First-principles data

DFT (PBEsol) predicts that Ti2RuC (#194) has an elastic tensor component C33 of 413.9 GPa, an elastic tensor component C44 of 35.73 GPa, a Poisson's ratio (Voigt–Reuss–Hill average) of 0.344, an aggregate compressional wave velocity VP of 6.781 km s⁻¹, a polycrystalline transverse sound velocity of 3.304 km s⁻¹ and a Debye temperature (elastic) of 478.7 K.

MACE-MPA-0 (machine-learned potential) gives Co3CuNi4 (#8) (+3% biaxial (001) strain at constant perpendicular cell length) a strain energy Es of 27.12 meV per atom and a mean in-plane stress σ∥ (positive = tensile) of 12.02 GPa.